Relaxed structures from a DFT study of Ge on Al's site next to Zr on Al's site in AlN (P63mc)

They can include metastable forms, forms that only their symmetry keeps from distorting, and reference structures, such as a clean host or a free molecule. Many lattices were held, and may come from another functional. Learned potentials proposed many of the starting structures, and made any amorphous part.

A supercell with the defect (78 Al, 1 Ge, 80 N and 1 Zr atoms), relaxed in r2SCAN:
160
Lattice="-12.4285 0 0 6.2142 -5.3817 9.9579 -1.5536 13.4542 0" pbc="T T T"
Al -12.421 1.774 0.024
Al -9.326 1.78 0.017
Al -10.868 4.476 0.013
Al -12.419 7.167 0.006
Al -9.327 7.178 0.008
Al -10.889 9.877 0.015
Al -7.78 9.872 0.008
Ge -12.54 12.492 0.047
Al -9.342 12.559 0.015
Al -6.242 12.557 0.001
N -1.658 -0.804 1.832
N -1.524 9.723 1.83
N -7.736 -0.899 1.908
N -4.668 -0.89 1.896
N -9.303 1.823 1.909
N -6.222 1.792 1.901
N -3.12 1.822 1.893
N 0.027 1.781 1.93
N -10.867 4.478 1.911
N -7.755 4.494 1.892
N -4.665 4.485 1.885
N -1.551 4.478 1.894
N -9.322 7.179 1.905
N -6.209 7.184 1.893
N -3.115 7.152 1.888
N 0.021 7.151 1.903
N -10.872 9.895 1.923
N -7.764 9.872 1.908
N -4.644 9.879 1.896
Zr -1.436 11.726 2.369
Al -7.772 0.893 2.512
Al -4.663 0.906 2.485
Al -1.576 0.956 2.503
Al -9.299 3.608 2.494
Al -6.21 3.585 2.478
Al -3.114 3.604 2.484
Al -0.001 3.597 2.501
Al -10.865 6.265 2.496
Al -7.76 6.284 2.476
Al -4.666 6.27 2.476
Al -1.552 6.271 2.478
Al -3.115 8.931 2.479
Al 0.041 8.922 2.505
Al -9.311 8.967 2.498
Al -6.206 8.974 2.482
Al -7.747 11.666 2.504
Al -4.687 11.672 2.491
Al -10.815 1.038 2.682
Al -10.725 11.643 2.68
N -10.619 -0.749 2.817
N -6.174 -1.789 4.399
N -3.096 -1.783 4.385
N -7.764 0.894 4.415
N -4.652 0.899 4.389
N -1.551 0.909 4.402
N -9.304 3.613 4.389
N -6.204 3.582 4.377
N -3.107 3.594 4.386
N -0.02 3.618 4.397
N -7.76 6.278 4.378
N -4.66 6.277 4.376
N -1.56 6.286 4.379
N 1.549 6.275 4.39
N -9.302 8.949 4.388
N -6.202 8.978 4.379
N -3.1 8.963 4.375
N 0.01 8.968 4.399
N -0.041 -1.82 4.501
N -9.162 -1.88 4.568
N 1.555 1.076 4.57
Al 1.631 -0.853 4.81
Al -6.21 7.181 4.949
Al -4.64 -0.892 4.991
Al -1.562 -0.884 5.023
Al -6.204 1.793 4.981
Al -3.11 1.804 4.988
Al -0.029 1.847 5.049
Al -7.751 4.484 4.956
Al -4.66 4.485 4.967
Al -1.565 4.502 4.983
Al 1.553 4.481 4.978
Al -9.322 7.166 4.957
Al -3.111 7.176 4.968
Al -0.006 7.169 4.981
Al -1.554 9.846 5.018
Al 1.584 9.818 5.045
Al -7.76 9.87 4.974
Al -4.647 9.873 4.968
Al -7.699 -0.895 5.058
Al -9.283 1.843 5.051
N 1.57 -0.891 6.829
N -7.763 4.459 6.846
N -9.346 7.18 6.847
N -6.229 7.17 6.843
N -6.211 -3.589 6.871
N -3.103 -3.589 6.868
N -0.002 -3.607 6.905
N 3.104 -3.62 6.927
N -7.727 -0.887 6.94
N -4.648 -0.901 6.89
N -1.564 -0.886 6.909
N -6.2 1.789 6.88
N -3.112 1.801 6.888
N -0.03 1.813 6.932
N 3.139 1.803 6.93
N -4.661 4.487 6.863
N -1.566 4.492 6.884
N 1.547 4.479 6.876
N -3.12 7.179 6.867
N -0.019 7.169 6.877
Al 0.025 -1.783 7.428
Al 3.106 -1.788 7.431
Al 1.554 0.889 7.429
Al -6.204 3.582 7.448
Al -7.798 6.259 7.367
Al -4.676 6.282 7.427
Al 1.536 6.275 7.447
Al -6.213 8.959 7.429
Al -6.193 -1.805 7.495
Al -3.102 -1.802 7.483
Al -7.747 0.902 7.5
Al -4.655 0.892 7.477
Al -1.566 0.903 7.496
Al -3.115 3.594 7.475
Al -0.012 3.601 7.488
Al 3.103 3.59 7.468
Al -1.573 6.282 7.47
Al -3.113 8.966 7.479
Al -0.006 8.957 7.491
Al 3.115 8.967 7.466
N -7.903 6.2 9.224
N -4.663 -4.505 9.327
N -6.202 3.578 9.349
N -4.683 6.282 9.324
N 1.508 6.273 9.345
N -1.567 -4.492 9.379
N 1.545 -4.49 9.385
N 4.667 -4.476 9.361
N -6.198 -1.817 9.393
N -3.11 -1.812 9.379
N 0 -1.798 9.35
N 3.108 -1.792 9.352
N -4.657 0.887 9.376
N -1.566 0.898 9.388
N 1.544 0.89 9.35
N 4.672 0.895 9.392
N -3.123 3.598 9.38
N -0.014 3.597 9.383
N 3.078 3.566 9.36
N -1.584 6.281 9.369
Al 3.102 -3.578 9.945
Al -1.549 -0.904 9.949
Al 1.552 -0.901 9.935
Al 4.663 -0.909 9.949
Al 0 1.792 9.945
Al 3.094 1.772 9.943
Al 4.644 4.421 9.881
Al 3.041 7.188 9.881
Al -0.009 -3.585 9.957
Al 1.544 4.486 9.951

A supercell with the defect (158 Al, 1 Ge, 160 N and 1 Zr atoms), relaxed in r2SCAN:
320
Lattice="-12.4285 0 -9.9579 -6.2142 0 14.9368 7.7678 13.4542 -4.9789" pbc="T T T"
Al -4.508 11.641 -12.264
N -5.961 12.703 -12.128
N -7.767 6.275 -10.548
N -6.206 8.964 -10.538
N -1.517 11.66 -10.542
N -4.504 11.571 -10.375
Al -6.138 12.601 -10.133
Al -9.323 7.167 -9.957
Al 0.017 12.56 -9.957
Al -6.214 7.166 -9.95
Al -7.768 9.845 -9.917
Al -4.63 9.815 -9.888
Al -3.042 12.561 -9.884
N -12.409 1.83 -8.053
N -9.323 1.793 -8.052
N -10.863 4.497 -8.061
N -7.767 4.484 -8.058
N -9.319 7.177 -8.059
N -6.215 7.167 -8.052
N -3.104 7.168 -8.051
N -1.555 9.866 -8.051
N -6.198 12.567 -8.109
N -0.001 12.561 -8.059
N -7.763 9.85 -8.032
N -4.659 9.832 -8.005
N -3.076 12.574 -8.003
Al -9.319 3.588 -7.467
Al -6.214 3.589 -7.468
Al -7.769 6.276 -7.466
Al -4.66 6.275 -7.464
Al -9.32 8.968 -7.459
Al -0.003 8.968 -7.469
Al -7.742 11.674 -7.508
Al -4.665 11.666 -7.502
Al 1.543 11.657 -7.489
Al -10.878 0.895 -7.447
Al -6.216 8.955 -7.44
Al -3.1 8.959 -7.446
Al -1.544 11.657 -7.447
N 4.522 11.579 -5.713
N -7.763 0.899 -5.57
N -12.408 3.622 -5.561
N -9.317 3.591 -5.567
N -6.212 3.591 -5.568
N -10.866 6.289 -5.57
N -7.768 6.279 -5.566
N -4.661 6.277 -5.564
N -1.555 6.276 -5.565
N -9.321 8.969 -5.565
N -3.102 8.963 -5.552
N -0.005 8.965 -5.568
N -7.764 11.661 -5.586
N -4.664 11.659 -5.579
N -1.558 11.654 -5.554
N 1.512 11.651 -5.591
N -10.875 0.897 -5.544
N -6.218 8.962 -5.548
Al 3.041 12.574 -5.06
Al -9.315 1.797 -4.974
Al -6.214 1.799 -4.983
Al -10.861 4.502 -4.972
Al -7.765 4.486 -4.977
Al -4.659 4.485 -4.977
Al -1.554 4.484 -4.977
Al -9.317 7.181 -4.974
Al -6.214 7.172 -4.97
Al -3.108 7.172 -4.973
Al -0.003 7.172 -4.978
Al -7.768 9.874 -4.983
Al -4.662 9.87 -4.984
Al -1.554 9.863 -4.97
Al 1.546 9.861 -4.992
Al -6.214 12.558 -4.992
Al -3.117 12.554 -4.982
Al -0.02 12.56 -4.976
Al -12.392 1.849 -4.904
Ge 6.107 12.493 -4.935
N 4.686 9.719 -3.151
N 2.993 12.653 -3.15
N -9.312 1.8 -3.073
N -6.216 1.801 -3.084
N -3.107 1.796 -3.093
N -10.868 4.491 -3.073
N -7.766 4.489 -3.078
N -4.657 4.483 -3.076
N -1.554 4.483 -3.076
N 3.099 7.148 -3.083
N -9.319 7.18 -3.074
N -6.213 7.173 -3.073
N -3.106 7.173 -3.074
N 0.001 7.176 -3.078
N -10.875 9.864 -3.092
N -7.77 9.868 -3.078
N -4.66 9.867 -3.079
N -1.55 9.866 -3.072
N 1.566 9.873 -3.085
N -9.323 12.557 -3.089
N -6.219 12.556 -3.082
N -3.116 12.556 -3.078
N -0.025 12.564 -3.078
N -12.397 1.816 -3.023
Zr 4.772 11.724 -2.615
Al -13.978 0.892 -2.523
Al -10.858 0.907 -2.454
Al -7.765 0.899 -2.489
Al -4.662 0.907 -2.513
Al -12.423 3.602 -2.467
Al -9.317 3.591 -2.487
Al -6.215 3.592 -2.491
Al -3.105 3.584 -2.487
Al -0.005 3.58 -2.487
Al -10.87 6.28 -2.488
Al -7.767 6.281 -2.488
Al -4.66 6.277 -2.487
Al -1.554 6.277 -2.488
Al 1.546 6.265 -2.488
Al 3.095 8.929 -2.492
Al -9.322 8.975 -2.488
Al -6.215 8.971 -2.493
Al -3.109 8.969 -2.49
Al 0.002 8.97 -2.489
Al -7.772 11.661 -2.493
Al -4.667 11.66 -2.492
Al -1.569 11.661 -2.487
Al 1.514 11.67 -2.49
N -13.982 0.897 -0.599
N -10.868 0.901 -0.563
N -7.766 0.898 -0.587
N -4.661 0.913 -0.612
N -1.557 0.883 -0.631
N -12.427 3.597 -0.573
N -9.318 3.589 -0.587
N -6.215 3.594 -0.592
N -3.103 3.576 -0.583
N -0.005 3.578 -0.588
N -10.87 6.276 -0.59
N -7.769 6.283 -0.589
N -4.659 6.277 -0.588
N -1.553 6.276 -0.589
N 1.55 6.273 -0.591
N -12.416 8.96 -0.612
N -9.33 8.979 -0.583
N -6.217 8.97 -0.59
N -3.107 8.968 -0.589
N 0.004 8.971 -0.591
N 3.11 8.958 -0.596
N -10.888 11.663 -0.634
N -7.778 11.661 -0.591
N -4.665 11.659 -0.591
N -1.558 11.66 -0.587
N 1.546 11.668 -0.593
N 4.614 11.633 -0.484
Al -15.531 1.792 -0.005
Al -12.434 1.793 -0.004
Al -9.319 1.798 0.009
Al -6.219 1.804 -0.003
Al -3.104 1.783 0.014
Al 0 1.786 0.01
Al -13.981 4.486 0.009
Al -10.871 4.484 0.005
Al -7.769 4.49 0
Al -4.659 4.483 -0.001
Al -1.552 4.482 0.005
Al 1.552 4.48 -0.001
Al -12.422 7.166 -0.003
Al -9.322 7.179 -0.001
Al -6.213 7.176 -0.002
Al -3.106 7.174 -0.001
Al 0.001 7.174 -0.001
Al -10.883 9.874 0.012
Al -7.769 9.868 0.002
Al -4.662 9.866 -0.003
Al -1.553 9.866 -0.002
Al 1.56 9.869 -0.003
Al -9.327 12.56 0.008
Al -6.218 12.558 -0.004
Al -3.112 12.558 -0.002
Al -0.007 12.56 0.003
Al 3.09 12.567 0.041
N -15.537 1.791 1.9
N -12.432 1.792 1.9
N -9.322 1.796 1.906
N -6.229 1.825 1.898
N -3.084 1.787 1.922
N -13.982 4.48 1.905
N -10.87 4.476 1.903
N -7.773 4.494 1.899
N -4.661 4.487 1.899
N -1.551 4.489 1.906
N -12.41 7.145 1.898
N -9.321 7.176 1.899
N -6.214 7.176 1.898
N -3.106 7.174 1.898
N 0.002 7.175 1.897
N -10.87 9.89 1.921
N -7.764 9.867 1.904
N -4.66 9.865 1.897
N -1.552 9.864 1.898
N 1.559 9.868 1.896
N -9.281 12.556 1.904
N -6.198 12.561 1.893
N -3.104 12.559 1.898
N -0.001 12.557 1.902
N 3.095 12.569 1.926
Al -17.09 0.894 2.485
Al -13.984 0.895 2.487
Al -10.879 0.896 2.485
Al -7.772 0.904 2.491
Al -4.683 0.958 2.503
Al -15.537 3.582 2.489
Al -12.428 3.583 2.489
Al -9.319 3.587 2.493
Al -6.222 3.608 2.493
Al -3.108 3.602 2.501
Al 0.019 3.617 2.499
Al -13.979 6.268 2.49
Al -10.862 6.261 2.495
Al -7.767 6.282 2.49
Al -4.661 6.282 2.489
Al -1.552 6.283 2.491
Al 1.559 6.286 2.489
Al -12.388 8.918 2.502
Al -9.311 8.963 2.501
Al -6.211 8.967 2.491
Al -3.108 8.967 2.483
Al 0.005 8.968 2.481
Al -7.734 11.662 2.496
Al -4.655 11.659 2.483
Al -1.554 11.659 2.484
Al 1.554 11.659 2.495
Al -1.494 1.038 2.674
N -17.095 0.893 4.392
N -13.986 0.897 4.389
N -10.877 0.897 4.389
N -7.769 0.899 4.391
N -4.66 0.907 4.399
N -15.538 3.584 4.39
N -12.429 3.586 4.389
N -9.321 3.587 4.391
N -6.217 3.592 4.392
N -3.124 3.62 4.397
N -10.872 6.272 4.394
N -7.763 6.271 4.389
N -4.667 6.287 4.387
N -1.552 6.282 4.389
N -9.304 8.939 4.397
N -6.214 8.968 4.389
N -3.112 8.964 4.38
N 0.005 8.964 4.377
N -4.655 11.657 4.379
N -1.557 11.656 4.384
N 1.553 11.656 4.39
N -1.551 1.077 4.562
Al -15.539 1.791 4.984
Al -12.431 1.793 4.977
Al -9.324 1.794 4.978
Al -6.22 1.8 4.986
Al -3.135 1.847 5.048
Al -13.983 4.48 4.979
Al -10.876 4.48 4.982
Al -7.769 4.483 4.982
Al -4.671 4.501 4.985
Al -1.552 4.488 4.985
Al -9.313 7.158 4.987
Al -6.217 7.179 4.98
Al -3.109 7.172 4.974
Al 0.003 7.173 4.974
Al -7.766 9.866 4.984
Al -4.662 9.864 4.969
Al -1.553 9.851 4.952
Al 1.554 9.862 4.971
Al -3.114 12.565 4.953
Al 0 12.556 4.956
Al 3.115 12.555 4.967
N -1.555 9.835 6.842
N -0.015 12.549 6.85
N -3.131 12.572 6.843
N -12.429 1.797 6.876
N -9.322 1.796 6.876
N -6.221 1.798 6.883
N -3.134 1.813 6.931
N -10.875 4.483 6.88
N -7.769 4.485 6.88
N -4.666 4.49 6.884
N -1.553 4.483 6.886
N -6.217 7.176 6.88
N -3.111 7.165 6.872
N 0.003 7.168 6.874
N -4.664 9.864 6.868
Al -3.117 8.957 7.445
Al 0.007 8.961 7.445
Al -1.587 11.639 7.367
Al 1.545 11.662 7.426
Al -13.98 0.899 7.467
Al -10.876 0.901 7.461
Al -7.77 0.899 7.466
Al -4.672 0.904 7.494
Al -9.322 3.589 7.468
Al -6.216 3.59 7.472
Al -3.112 3.6 7.49
Al -7.767 6.275 7.473
Al -4.666 6.278 7.47
Al -1.553 6.277 7.465
N -3.136 8.936 9.343
N -10.876 0.905 9.357
N -7.769 0.899 9.364
N -4.667 0.899 9.384
N -9.321 3.591 9.366
N -6.217 3.587 9.37
N -3.108 3.596 9.385
N -4.67 6.269 9.368
N -1.552 6.279 9.368
Al -9.323 1.798 9.946
Al -1.573 9.798 9.876
Al -6.215 1.795 9.959
Al -4.666 4.48 9.964
Al -3.117 7.155 9.954
N -6.217 1.79 11.855
N -4.667 4.476 11.863
Al -7.772 0.886 12.409

A supercell with the defect (159 Al, 1 Ge and 160 N atoms, charge +1), relaxed in r2SCAN:
320
Lattice="-12.4285 0 -9.9579 -6.2142 0 14.9368 7.7678 13.4542 -4.9789" pbc="T T T"
Al -6.215 8.97 -12.447
Al -4.661 11.661 -12.447
N -7.767 6.279 -10.546
N -6.214 8.969 -10.546
N -4.66 11.66 -10.546
N -1.553 11.659 -10.546
Al -7.769 4.484 -9.957
Al -9.322 7.176 -9.957
Al -6.218 7.178 -9.961
Al -7.769 9.867 -9.957
Al -4.664 9.869 -9.961
Al -6.215 12.558 -9.957
Al -3.108 12.559 -9.958
Al 0 12.558 -9.958
N -12.428 1.794 -8.057
N -9.321 1.794 -8.057
N -10.875 4.485 -8.057
N -7.766 4.486 -8.057
N -9.32 7.176 -8.057
N -6.207 7.177 -8.059
N -3.092 7.167 -8.061
N -7.767 9.866 -8.057
N -4.658 9.86 -8.058
N -1.553 9.863 -8.059
N -6.214 12.556 -8.057
N -3.107 12.555 -8.057
N 0 12.555 -8.057
Al -10.875 0.897 -7.468
Al -9.322 3.587 -7.467
Al -6.22 3.584 -7.467
Al -7.771 6.278 -7.467
Al -4.684 6.265 -7.462
Al -9.322 8.97 -7.467
Al -6.218 8.972 -7.466
Al -3.107 8.996 -7.461
Al 0 8.996 -7.461
Al -7.768 11.661 -7.467
Al -4.662 11.663 -7.467
Al -1.554 11.667 -7.467
Al 1.554 11.663 -7.467
N -10.875 0.897 -5.567
N -7.767 0.897 -5.567
N -12.429 3.588 -5.567
N -9.321 3.588 -5.568
N -6.212 3.589 -5.569
N -10.875 6.279 -5.568
N -7.766 6.279 -5.569
N -4.656 6.279 -5.572
N -1.554 6.279 -5.581
N -9.321 8.969 -5.568
N -6.212 8.968 -5.568
N -3.105 8.965 -5.572
N -0.003 8.965 -5.572
N -7.767 11.66 -5.568
N -4.66 11.658 -5.569
N -1.554 11.657 -5.569
N 1.552 11.658 -5.568
N 4.66 11.66 -5.567
Al -12.428 1.794 -4.978
Al -9.322 1.794 -4.978
Al -6.215 1.793 -4.978
Al -10.875 4.485 -4.978
Al -7.769 4.484 -4.977
Al -4.665 4.483 -4.973
Al -9.322 7.176 -4.978
Al -6.219 7.177 -4.976
Al -3.131 7.189 -4.963
Al 0.024 7.189 -4.963
Al -7.769 9.867 -4.977
Al -4.665 9.87 -4.976
Al -1.554 9.871 -4.973
Al 1.557 9.87 -4.975
Al -6.215 12.557 -4.977
Al -3.108 12.558 -4.977
Al 0 12.558 -4.977
Al 3.108 12.557 -4.977
Al 6.215 12.557 -4.978
N -12.429 1.794 -3.078
N -9.321 1.794 -3.078
N -6.213 1.794 -3.079
N -3.106 1.796 -3.08
N -10.875 4.485 -3.078
N -7.767 4.485 -3.078
N -4.659 4.486 -3.079
N -1.554 4.49 -3.082
N -9.321 7.175 -3.078
N -6.212 7.175 -3.079
N -3.102 7.173 -3.082
N -0.005 7.173 -3.082
N 3.105 7.175 -3.08
N -10.875 9.866 -3.078
N -7.767 9.866 -3.078
N -4.658 9.864 -3.079
N -1.554 9.864 -3.079
N 1.552 9.864 -3.079
N 4.66 9.866 -3.078
N -9.321 12.558 -3.078
N -6.214 12.557 -3.078
N -3.107 12.557 -3.078
N 0 12.557 -3.078
N 3.107 12.557 -3.078
N 6.214 12.557 -3.078
Al -13.981 0.896 -2.488
Al -10.875 0.898 -2.489
Al -7.768 0.898 -2.488
Al -4.661 0.897 -2.488
Al -12.428 3.587 -2.489
Al -9.322 3.588 -2.489
Al -6.215 3.587 -2.488
Al -3.11 3.586 -2.485
Al 0.003 3.586 -2.485
Al -10.875 6.278 -2.489
Al -7.769 6.278 -2.488
Al -4.663 6.277 -2.485
Al -1.554 6.279 -2.476
Al 1.556 6.277 -2.484
Al -9.322 8.97 -2.489
Al -6.215 8.97 -2.488
Al -3.107 8.972 -2.484
Al 0 8.972 -2.484
Al 3.108 8.97 -2.488
Al -7.768 11.661 -2.488
Al -4.661 11.661 -2.488
Al -1.554 11.661 -2.488
Al 1.554 11.661 -2.488
Al 4.661 11.661 -2.489
N -13.982 0.897 -0.589
N -10.875 0.896 -0.589
N -7.768 0.896 -0.588
N -4.661 0.897 -0.589
N -1.554 0.897 -0.589
N -12.429 3.588 -0.588
N -9.321 3.588 -0.588
N -6.214 3.588 -0.588
N -3.107 3.589 -0.589
N -0.001 3.589 -0.59
N -10.875 6.279 -0.588
N -7.767 6.279 -0.586
N -4.66 6.279 -0.588
N -1.554 6.279 -0.587
N 1.553 6.279 -0.589
N -12.429 8.969 -0.588
N -9.321 8.969 -0.587
N -6.214 8.969 -0.588
N -3.107 8.968 -0.589
N 0 8.968 -0.589
N 3.107 8.969 -0.589
N -10.875 11.66 -0.588
N -7.768 11.66 -0.588
N -4.66 11.66 -0.588
N -1.554 11.66 -0.589
N 1.553 11.66 -0.589
N 4.661 11.66 -0.588
Al -15.535 1.793 0.002
Al -12.428 1.794 0.001
Al -9.322 1.794 0
Al -6.214 1.793 0.001
Al -3.107 1.793 0.001
Al 0 1.793 0.002
Al -13.981 4.485 0.001
Al -10.875 4.484 0
Al -7.768 4.484 0
Al -4.661 4.484 0.001
Al -1.553 4.484 0.004
Al 1.554 4.484 0.002
Al -12.428 7.176 0
Al -9.322 7.176 -0.001
Al -6.214 7.176 0
Al -3.107 7.176 0.004
Al 0.001 7.176 0.004
Al -10.875 9.867 0
Al -7.768 9.867 0
Al -4.661 9.867 0.001
Al -1.553 9.867 0.002
Al 1.554 9.867 0.001
Al -9.322 12.557 0.001
Al -6.215 12.557 0.001
Al -3.107 12.556 0.001
Al 0 12.556 0.001
Al 3.107 12.556 0.001
N -15.536 1.795 1.9
N -12.428 1.794 1.901
N -9.321 1.794 1.902
N -6.214 1.794 1.902
N -3.107 1.794 1.901
N -13.982 4.485 1.901
N -10.875 4.485 1.903
N -7.768 4.484 1.905
N -4.66 4.485 1.902
N -1.554 4.485 1.901
N -12.429 7.175 1.902
N -9.322 7.176 1.905
N -6.213 7.176 1.905
N -3.107 7.176 1.902
N 0 7.176 1.901
N -10.875 9.866 1.902
N -7.767 9.866 1.903
N -4.66 9.866 1.902
N -1.554 9.866 1.901
N 1.554 9.866 1.901
N -9.321 12.557 1.901
N -6.214 12.557 1.901
N -3.106 12.558 1.901
N 0 12.558 1.901
N 3.106 12.558 1.901
Al -17.089 0.896 2.491
Al -13.982 0.897 2.491
Al -10.876 0.896 2.49
Al -7.768 0.896 2.489
Al -4.66 0.896 2.49
Al -1.553 0.897 2.49
Al -15.535 3.587 2.491
Al -12.43 3.587 2.49
Al -9.324 3.585 2.485
Al -6.212 3.585 2.485
Al -3.105 3.586 2.49
Al 0 3.587 2.491
Al -13.982 6.278 2.49
Al -10.878 6.278 2.485
Al -7.768 6.278 2.477
Al -4.658 6.277 2.486
Al -1.553 6.278 2.491
Al 1.553 6.278 2.491
Al -9.322 8.973 2.485
Al -6.214 8.973 2.485
Al -3.106 8.97 2.49
Al 0 8.97 2.491
Al -7.768 11.662 2.489
Al -4.661 11.661 2.49
Al -1.553 11.659 2.491
Al 1.554 11.66 2.491
N -17.089 0.897 4.39
N -13.982 0.897 4.391
N -10.875 0.897 4.391
N -7.768 0.898 4.391
N -4.661 0.898 4.391
N -1.554 0.897 4.391
N -15.536 3.588 4.39
N -12.428 3.588 4.391
N -9.321 3.588 4.393
N -6.214 3.588 4.392
N -3.108 3.588 4.391
N -10.874 6.279 4.393
N -7.768 6.278 4.388
N -4.661 6.279 4.392
N -1.554 6.279 4.391
N -9.321 8.969 4.393
N -6.214 8.969 4.393
N -3.108 8.969 4.391
N -0.001 8.969 4.391
N -4.661 11.66 4.391
N -1.554 11.661 4.391
N 1.553 11.661 4.39
Al -7.768 4.482 4.939
Al -9.323 7.177 4.94
Al -6.212 7.177 4.939
Al -15.536 1.793 4.98
Al -12.43 1.792 4.98
Al -9.322 1.789 4.976
Al -6.214 1.789 4.976
Al -3.106 1.792 4.979
Al -10.879 4.482 4.975
Al -4.657 4.482 4.975
Al -1.552 4.484 4.979
Al -3.103 7.178 4.976
Al 0.001 7.176 4.98
Al -7.768 9.871 4.975
Al -4.657 9.869 4.976
Al -1.552 9.867 4.98
Al 1.554 9.866 4.98
Al -3.106 12.557 4.98
Al 0 12.556 4.98
Al 3.107 12.556 4.98
N -12.426 1.794 6.88
N -9.317 1.799 6.878
N -6.218 1.799 6.878
N -3.108 1.794 6.88
N -10.872 4.486 6.878
N -7.768 4.501 6.875
N -4.663 4.486 6.878
N -1.555 4.486 6.879
N -6.228 7.167 6.875
N -3.114 7.177 6.878
N -0.001 7.176 6.88
N -4.663 9.86 6.879
N -1.555 9.866 6.881
N -3.107 12.556 6.88
N 0 12.558 6.879
Al -13.983 0.897 7.469
Al -10.877 0.894 7.47
Al -7.768 0.893 7.471
Al -4.659 0.894 7.469
Al -9.345 3.574 7.476
Al -6.191 3.574 7.475
Al -3.101 3.584 7.469
Ge -7.767 6.278 7.471
Al -4.637 6.265 7.475
Al -1.55 6.278 7.468
Al -3.104 8.972 7.471
Al 0.001 8.97 7.47
Al -1.553 11.661 7.471
Al 1.554 11.66 7.47
N -10.874 0.898 9.369
N -7.768 0.899 9.368
N -4.662 0.899 9.368
N -9.319 3.592 9.365
N -6.216 3.592 9.365
N -3.109 3.589 9.368
N -4.665 6.279 9.365
N -1.555 6.279 9.368
N -3.109 8.968 9.369
Al -9.322 1.789 9.961
Al -6.213 1.789 9.961
Al -7.768 4.457 9.973
Al -4.657 4.483 9.964
Al -3.102 7.177 9.961
Al -1.552 9.867 9.959
N -6.215 1.797 11.857
N -4.662 4.486 11.857
Al -7.767 0.896 12.449
